Compound	Space group	Theory	Result
Ag2Zn2F7	Fd-3m	r2SCAN	interband imaginary permittivity ε″ at 3 eV 0.30; interband imaginary permittivity ε″ at 5 eV 0.61
AuCu3-type PuPt3	-	r2SCAN	interband imaginary permittivity ε″ at 0.5 eV 10; interband imaginary permittivity ε″ at 0.75 eV 5.4; interband imaginary permittivity ε″ at 1 eV 4.5; interband imaginary permittivity ε″ at 1.25 eV 4.9; interband imaginary permittivity ε″ at 1.5 eV 8.2; interband imaginary permittivity ε″ at 2 eV 27
orthorhombic NbNi2Zn2	Cmmm, No. 65	r2SCAN	interband imaginary permittivity ε″ at 0.5 eV 53; interband imaginary permittivity ε″ at 0.75 eV 57; interband imaginary permittivity ε″ at 1 eV 52; interband imaginary permittivity ε″ at 1.25 eV 41; interband imaginary permittivity ε″ at 1.5 eV 32; interband imaginary permittivity ε″ at 2 eV 20
monoclinic BiZr2Se6	C2/m, No. 12	r2SCAN+rVV10	interband imaginary permittivity ε″ at 3 eV 9.8; interband imaginary permittivity ε″ at 5 eV 12
orthorhombic Y3Ir2Pd	Cmmm, No. 65	r2SCAN	interband imaginary permittivity ε″ at 0.5 eV 73; interband imaginary permittivity ε″ at 0.75 eV 52; interband imaginary permittivity ε″ at 1 eV 31; interband imaginary permittivity ε″ at 1.25 eV 24; interband imaginary permittivity ε″ at 1.5 eV 19; interband imaginary permittivity ε″ at 2 eV 10
orthorhombic YAg2Zn	Cmcm, No. 63	r2SCAN	interband imaginary permittivity ε″ at 0.5 eV 82; interband imaginary permittivity ε″ at 0.75 eV 58; interband imaginary permittivity ε″ at 1 eV 35; interband imaginary permittivity ε″ at 1.25 eV 23; interband imaginary permittivity ε″ at 1.5 eV 16; interband imaginary permittivity ε″ at 2 eV 9.2
orthorhombic CaGe	Cmcm, No. 63	r2SCAN	interband imaginary permittivity ε″ at 3 eV 14; interband imaginary permittivity ε″ at 5 eV 6.9
orthorhombic Eu3TaAs3O	Pnma, No. 62	r2SCAN+rVV10	interband imaginary permittivity ε″ at 3 eV 7.7; interband imaginary permittivity ε″ at 5 eV 5.6
monoclinic Ag5AsS5	C2/m, No. 12	r2SCAN	interband imaginary permittivity ε″ at 0.5 eV 39; interband imaginary permittivity ε″ at 0.75 eV 19; interband imaginary permittivity ε″ at 1 eV 11; interband imaginary permittivity ε″ at 1.25 eV 6.5; interband imaginary permittivity ε″ at 1.5 eV 6.0; interband imaginary permittivity ε″ at 2 eV 5.8
cubic Sn3Bi	Fm-3m, No. 225	r2SCAN+rVV10	interband imaginary permittivity ε″ at 3 eV 7.5; interband imaginary permittivity ε″ at 5 eV 2.8
hexagonal ordered Cr2In0.5Al0.5C	P-6m2, No. 187	r2SCAN	interband imaginary permittivity ε″ at 0.5 eV 27; interband imaginary permittivity ε″ at 0.75 eV 34; interband imaginary permittivity ε″ at 1 eV 37; interband imaginary permittivity ε″ at 1.25 eV 32; interband imaginary permittivity ε″ at 1.5 eV 25; interband imaginary permittivity ε″ at 2 eV 24
tetragonal Ti2NbAlC	P4/mmm, No. 123	r2SCAN	interband imaginary permittivity ε″ at 3 eV 21; interband imaginary permittivity ε″ at 5 eV 7.4
trigonal Sr6Pt2Ag	P-31m, No. 162	r2SCAN	interband imaginary permittivity ε″ at 0.5 eV 38; interband imaginary permittivity ε″ at 0.75 eV 30; interband imaginary permittivity ε″ at 1 eV 28; interband imaginary permittivity ε″ at 1.25 eV 21; interband imaginary permittivity ε″ at 1.5 eV 18; interband imaginary permittivity ε″ at 2 eV 8.6
U2RuGa8	P4/mmm	r2SCAN	interband imaginary permittivity ε″ at 3 eV 15; interband imaginary permittivity ε″ at 5 eV 11
hexagonal Nb4C2PS	P-6m2, No. 187	r2SCAN	interband imaginary permittivity ε″ at 0.5 eV 45; interband imaginary permittivity ε″ at 0.75 eV 61; interband imaginary permittivity ε″ at 1 eV 64; interband imaginary permittivity ε″ at 1.25 eV 39; interband imaginary permittivity ε″ at 1.5 eV 23; interband imaginary permittivity ε″ at 2 eV 13
orthorhombic Y3Mg9Rh2	Immm, No. 71	r2SCAN	interband imaginary permittivity ε″ at 0.5 eV 97; interband imaginary permittivity ε″ at 0.75 eV 56; interband imaginary permittivity ε″ at 1 eV 38; interband imaginary permittivity ε″ at 1.25 eV 27; interband imaginary permittivity ε″ at 1.5 eV 18; interband imaginary permittivity ε″ at 2 eV 13
monoclinic Zr4AsTe5	C2/m, No. 12	r2SCAN+rVV10	interband imaginary permittivity ε″ at 0.5 eV 14; interband imaginary permittivity ε″ at 0.75 eV 7.7; interband imaginary permittivity ε″ at 1 eV 13; interband imaginary permittivity ε″ at 1.25 eV 21; interband imaginary permittivity ε″ at 1.5 eV 22; interband imaginary permittivity ε″ at 2 eV 13
orthorhombic Y3Mg9Pd2	Immm, No. 71	r2SCAN	interband imaginary permittivity ε″ at 0.5 eV 92; interband imaginary permittivity ε″ at 0.75 eV 61; interband imaginary permittivity ε″ at 1 eV 38; interband imaginary permittivity ε″ at 1.25 eV 24; interband imaginary permittivity ε″ at 1.5 eV 16; interband imaginary permittivity ε″ at 2 eV 10
tetragonal CaLaPd4Si4	P4/mmm, No. 123	r2SCAN	interband imaginary permittivity ε″ at 3 eV 7.4; interband imaginary permittivity ε″ at 5 eV 7.3
Ba2CaIn2Bi4	C2/m	r2SCAN+rVV10	interband imaginary permittivity ε″ at 0.5 eV 6.4; interband imaginary permittivity ε″ at 0.75 eV 7.9; interband imaginary permittivity ε″ at 1 eV 7.7; interband imaginary permittivity ε″ at 1.25 eV 10; interband imaginary permittivity ε″ at 1.5 eV 11; interband imaginary permittivity ε″ at 2 eV 14
tetragonal BaMg6Ge2	P4/mmm, No. 123	r2SCAN	interband imaginary permittivity ε″ at 0.5 eV 33; interband imaginary permittivity ε″ at 0.75 eV 31; interband imaginary permittivity ε″ at 1 eV 36; interband imaginary permittivity ε″ at 1.25 eV 26; interband imaginary permittivity ε″ at 1.5 eV 28; interband imaginary permittivity ε″ at 2 eV 27
monoclinic MgPd2Zn2	C2/m, No. 12	r2SCAN	interband imaginary permittivity ε″ at 0.5 eV 37; interband imaginary permittivity ε″ at 0.75 eV 45; interband imaginary permittivity ε″ at 1 eV 39; interband imaginary permittivity ε″ at 1.25 eV 25; interband imaginary permittivity ε″ at 1.5 eV 17; interband imaginary permittivity ε″ at 2 eV 9.2
tetragonal Y3Al2	P4/mbm, No. 127	r2SCAN	interband imaginary permittivity ε″ at 0.5 eV 70; interband imaginary permittivity ε″ at 0.75 eV 47; interband imaginary permittivity ε″ at 1 eV 39; interband imaginary permittivity ε″ at 1.25 eV 32; interband imaginary permittivity ε″ at 1.5 eV 18; interband imaginary permittivity ε″ at 2 eV 8.7
monoclinic Sr2CaYS4	P2/m, No. 10	r2SCAN	interband imaginary permittivity ε″ at 0.5 eV 0.13; interband imaginary permittivity ε″ at 0.75 eV 0.06; interband imaginary permittivity ε″ at 1 eV 1.7; interband imaginary permittivity ε″ at 1.25 eV 0.79; interband imaginary permittivity ε″ at 1.5 eV 0.46; interband imaginary permittivity ε″ at 2 eV 0.33
orthorhombic TiAu4Al	Cmmm, No. 65	r2SCAN	interband imaginary permittivity ε″ at 0.5 eV 18; interband imaginary permittivity ε″ at 0.75 eV 21; interband imaginary permittivity ε″ at 1 eV 26; interband imaginary permittivity ε″ at 1.25 eV 26; interband imaginary permittivity ε″ at 1.5 eV 30; interband imaginary permittivity ε″ at 2 eV 23
Sc2TaFe	P4mm	r2SCAN	interband imaginary permittivity ε″ at 0.5 eV 48; interband imaginary permittivity ε″ at 0.75 eV 47; interband imaginary permittivity ε″ at 1 eV 46; interband imaginary permittivity ε″ at 1.25 eV 32; interband imaginary permittivity ε″ at 1.5 eV 29; interband imaginary permittivity ε″ at 2 eV 16
tetragonal SrMg2GeSi	I4mm, No. 107	r2SCAN	interband imaginary permittivity ε″ at 3 eV 15; interband imaginary permittivity ε″ at 5 eV 6.8
SrCaAu10	Pmmm	r2SCAN	interband imaginary permittivity ε″ at 3 eV 6.5; interband imaginary permittivity ε″ at 5 eV 4.9
tetragonal Pd2CuAl3	P4/mmm, No. 123	r2SCAN	interband imaginary permittivity ε″ at 0.5 eV 40; interband imaginary permittivity ε″ at 0.75 eV 32; interband imaginary permittivity ε″ at 1 eV 19; interband imaginary permittivity ε″ at 1.25 eV 15; interband imaginary permittivity ε″ at 1.5 eV 11; interband imaginary permittivity ε″ at 2 eV 9.6
tetragonal VRuRhGe	I-4m2, No. 119	r2SCAN	interband imaginary permittivity ε″ at 0.5 eV 56; interband imaginary permittivity ε″ at 0.75 eV 32; interband imaginary permittivity ε″ at 1 eV 21; interband imaginary permittivity ε″ at 1.25 eV 22; interband imaginary permittivity ε″ at 1.5 eV 27; interband imaginary permittivity ε″ at 2 eV 33
La4Ni2GaGe4	C2/m	r2SCAN	interband imaginary permittivity ε″ at 0.5 eV 45; interband imaginary permittivity ε″ at 0.75 eV 43; interband imaginary permittivity ε″ at 1 eV 35; interband imaginary permittivity ε″ at 1.25 eV 27; interband imaginary permittivity ε″ at 1.5 eV 26; interband imaginary permittivity ε″ at 2 eV 19
rhombohedral Ba4Rh3NbO12	R-3m, No. 166	r2SCAN	interband imaginary permittivity ε″ at 3 eV 1.6; interband imaginary permittivity ε″ at 5 eV 6.6